Simulation summary

orthorhombic Rh3Co2Ru2Ti (Pmm2)
functional: DFT (PBEsol)
average distance from Ru to its 12 nearest neighbors: 2.645 Å

monoclinic FeRuRh8Ni2 (Cm)
functional: r2SCAN meta-GGA
average distance from Ru to its 12 nearest neighbors: 2.656 Å
average distance from Fe to its 12 nearest neighbors: 2.655 Å

orthorhombic NiCu6Ru2 (Immm)
functional: r2SCAN meta-GGA
average distance from Ru to its 12 nearest neighbors: 2.587 Å

monoclinic Ru3Ni2Cu (C2)
functional: DFT (PBEsol)
average distance from Ru to its 12 nearest neighbors: 2.578 Å

orthorhombic NiCu2Ru6 (Immm)
functional: r2SCAN meta-GGA
average distance from Ru to its 12 nearest neighbors: 2.629 Å

triclinic RuPt5Ag4Cu4 (P1)
functional: DFT (PBEsol)
average distance from Ru to its 12 nearest neighbors: 2.713 Å

orthorhombic Rh3CoRu3Ti (Pmm2)
functional: DFT (PBEsol)
average distance from Ru to its 12 nearest neighbors: 2.661 Å